DFT results

r²SCAN gives I trapped at a vacancy of Si in CoSi (space group P213) (I next to 7 Co and 6 Si) an I Bader charge of -0.03 e and a Bader atomic volume of iodine of 16.2 Å^3. r²SCAN on r²SCAN+rVV10 geometries gives an I atom (bonded to Ti) of intact adsorbed TiI4 on (2×2) phase of fcc-site O on Ir(111) at 1/4 ML coverage (at a coverage of 0.98/nm²) (remark: at best metastable, as a reacted form is lower; a bond of the surface opens) a net Bader charge of the iodine atom in the ground state of -0.49 e, a q_Bader(I) with the core hole (hole charge included) of 0.03 e and an extra electrons in the adsorbate's Bader volumes with the core hole relative to the ground state (overestimate of charge transfer) of 0.85. r²SCAN predicts that the bound I–vacancy pair, with the vacancy on the Ru site, in cubic RuSi (space group Pm-3m, cubic) (8 Si and 6 Ru around the iodine atom) has an I Bader charge of -0.22 e and a Bader atomic volume of iodine of 18.5 Å^3. r²SCAN predicts that the bound I–vacancy pair, with the vacancy on the Al site, in trigonal Ni2Al3 (space group P-3m1, trigonal) (most stable Al vacancy site, I with 5 Ni and 6 Al neighbors) has an I Bader charge of -0.44 e and a Bader atomic volume of iodine of 24.5 Å^3. r²SCAN gives migration of the iodine interstitial in orthorhombic TiSi2 (space group Fddd, orthorhombic) (resting I substituting for Si, which is expelled, axes ordered a shortest to c longest, highest-energy transition state for diffusion in (010), I with 4 Ti and 6 Si nearest neighbours, displaced host Si) an I Bader charge of -0.65 e and a Bader atomic volume of iodine of 22.3 Å^3. r²SCAN predicts that migration of the iodine interstitial in cubic W (space group Pm-3n, cubic) (at the energy maximum along the 3D migration pathway, I 10-fold coordinated by W, host W pushed off regular sites) has an I Bader charge of -0.64 e and a Bader atomic volume of iodine of 18.1 Å^3. r²SCAN on r²SCAN+rVV10 geometries predicts that an I atom (bonded to Si) of intact adsorbed SiH2I2 on pristine AlN (10-10) facet (at a coverage of 1.08/nm²) (remark: at best metastable, as a reacted form is lower) has a net Bader charge of the iodine atom in the ground state of -0.53 e, a q_Bader(I) with the core hole (hole charge included) of 0.10 e and an extra electrons in the adsorbate's Bader volumes with the core hole relative to the ground state (overestimate of charge transfer) of 0.21.